Q: What does r²SCAN give for Fe7Ni5 (P4/mmm)?
A: The mass density is 8.38 g/cm3, the signed distance to the hull of all other phases (positive above) is 15 meV/atom, the cohesive energy E_c is 4.74 eV/atom and the Fermi-level density of states is 0.64 per eV per atom.

Q: What does r2SCAN+rVV10 give for the PbSe₂(301) surface (I4/mcm, no. 140)?
A: The γ_surf is 0.48 J m-2.

Task: estimate the HSE result for In₃GeO₆ (R-3, no. 148).
Answer: theoretical minimum direct band gap 2.20 eV

Q: What does HSE06 (on a learned potential's structures, which DFT didn't relax again where its forces were small, with any size correction from that potential's own relaxations, and in HSE06's lattice) give for pyrochlore La₂Ti₂O₇ (Fd-3m, no. 227)?
A: The E_m (H_i, lowest-barrier path, HSE06) is 0.628 eV.

Q: What does r²SCAN give for Ba₂TaNb₄O₉ (P4/mmm, no. 123)?
A: The elongation of the equilibrium crystal habit is 1, the Wulff shape flatness is 1.17, the surface area fraction of the dominant form on the equilibrium crystal shape is 35 %, the surface energy weighted by Wulff facet area fractions is 1.36 J m-2, the energy of formation of a 5 nm nanocrystal is -2.690 eV/atom and the equilibrium morphology sphericity is 0.89.

Q: What does r²SCAN give for the m-Co₄Al₁₃(11-2) surface (C2/m, no. 12) (no spin)?
A: The γ_surf is 1.52 J m-2.

Q: What does r2SCAN+rVV10 give for Ti₇NbN₈ (Fm-3m, no. 225)?
A: The mean atomic volume is 9.6 Å3/atom.

Q: What does r²SCAN give for CuGe₂P₃ (Cc, no. 9)?
A: The magnetic moment is 0.00 μB/atom.

Q: What does r2SCAN+rVV10 give for K₂CdGeS₄ (I-42m, no. 121)?
A: The B_0 is 31 GPa.

In the lab, SrAu2Ge2 (I4/mmm) shows a density of 9.89 g/cm³ (ThCr2Si2 type, X-ray density, X-ray diffraction).
Task: estimate the r2SCAN+rVV10 result for SrAu₂Ge₂ (I4/mmm, no. 139).
Answer: mass density 9.87 g/cm3, signed distance to the hull of all other phases (positive above) -19 meV/atom, cohesive energy E_c 4.05 eV/atom and Fermi-level density of states 0.29 per eV per atom

Q: What does r²SCAN give for Y₂ZnAl₃ (Fmmm, no. 69)?
A: The B_0 is 76 GPa.

Q: What does r2SCAN+U give for BaNi₂F₆ (P-31m, no. 162)?
A: The formation energy per atom is -2.93 eV/atom.

Q: What does GGA-PBEsol give for tetragonal CrB (I41/amd)?
A: The magnetic moment is 0.00 μB/atom.

Task: estimate the r²SCAN result for the Sc₂CoSn₆(010) surface (Cmmm, no. 65) (remark: on the Sc side of (010), next to Sc).
Answer: activation barrier E_a for H₂(ads) dissociation calculated with the r2SCAN functional 0.93 eV, E_a(H₂(g) dissociative adsorption, r2SCAN) 0.702 eV, E_FS(H₂ dissociation, adjacent fragments, r²SCAN) 0.40 eV and r2SCAN TS energy for H₂ dissociation relative to the gas-phase molecule and clean surface 0.70 eV

Task: estimate the r²SCAN result for Zn₂AlO₂N (Pca2₁, no. 29).
Answer: mean atomic volume 11.3 Å3/atom

Q: What does r²SCAN give for the ZnSb₂O₄(210) surface (P4₂/mbc, no. 135)?
A: The γ_surf is 0.39 J m-2.